We ran r²SCAN on AlInPO5 in P1 and found that its ΔE_mix vs. P-1 In2PO5 and P-1 Al2PO5 is -25.36 meV/atom.